When CuZrP2 (P4/nmm) is calculated with GGA-PBEsol, the density of states within about 0.2 eV of the Fermi level is 0.330 states/eV per atom, the shear modulus (Hill average) is 71.31 GPa, the Young's modulus (Hill average) is 184.6 GPa, the elastic constant C11 is 249.3 GPa, the elastic constant C12 is 103.5 GPa and the elastic constant C13 is 103.5 GPa.

We ran HSE on In4Ga2AlP7 (R3m) (ε_[1-100] = +0.5%, uniaxial) and found that its calculated smallest direct gap is 1.558 eV.